Calculated properties

Calculations on a Si vacancy close to the interface of a Si0.5Ge0.5 epilayer pseudomorphically strained to Si(001) (Si0.5Ge0.5 side of interface 1, d = 4.9 Å, NN = 2 Ge + 2 Si) with HISS (remark: one site in one model; the same calculation in HSE06 missed its lab check) yield a transition level above valence band of Si0.5Ge0.5 (0/-1) of 0.52 eV and a transition level above valence band of Si0.5Ge0.5 (-1/-2) of 0.85 eV.
Calculations on interstitial H at the interface between SiO2 and Si0.5Ge0.5(001) strained to the Si lattice (5.6 Å from interface 1 in a-SiO2, bonded to 1 O for q = +1 and to 1 Si for q = -1) with TASK (remark: one site in one model; a metastable level in HSE06; the same calculation in HSE06 missed its lab check) yield a transition level above valence band of Si0.5Ge0.5 (+1/0) of 0.70 eV.